Simulation summary

crystal	system	theory	remark	min. Ta-Ta bond distance [Å]	longest Ta–Ta bond [Å]	distance from surface Ta to the bonded C atom of the adsorbate [Å]	distance from surface Ta to the bonded O atom of the adsorbate [Å]
Ta(110) (clean surface)	surface Ta atom (bonded to 10 Ta, and to C and O of the adsorbate; 0.1 Å above the adsorbate-free surface's top heavy atom) beside intact adsorbed acetic acid, coverage 0.81 per nm²	r2SCAN+rVV10	at best metastable, as a reacted form is lower	2.83	3.39	2.24	2.39